- Ca3Pt2Sn7 (Cmmm): DFT-r2SCAN Vzz at the Pt nucleus -4.22 ×10²¹ V/m², asymmetry parameter η of the Pt EFG tensor 0.10
- F-43m GaN(111)A on F-43m SiC(111)B, fit 3: r2SCAN+rVV10 (remark: not checked against measurements) VBO (film relative to the substrate) -0.07 eV, CBO (film relative to the substrate) 0.39 eV; vs measured: the interface of GaN with SiC: valence band offset 0.48 eV (in size, (0001) face, type II, capacitance-voltage); the interface of SiC with GaN: conduction band offset 0.62 eV (in size, on 6H-SiC, type-II)
- Fe3Rh2Pt (P4/mmm): DFT-r2SCAN Vzz at the Pt nucleus 5.72 ×10²¹ V/m², asymmetry parameter η of the Pt EFG tensor 0.00
- KHgRhCl6 (P-31c): r2SCAN+rVV10 magnitude of CQ(Hg) 83.3 MHz, position of the highest-frequency peak in the mercury NQR spectrum 41.7 MHz